Simulation summary

Compound; Symmetry; Functional; Volume [Å³ per atom]
AgNb₂Se₂S₄; C2/m, no. 12; r²SCAN+rVV10; 21